{"compound": "CeRhAs", "space_group": "Pnma", "method": "RPBE", "spin contribution to the Ce magnetic moment [μB]": 0.00}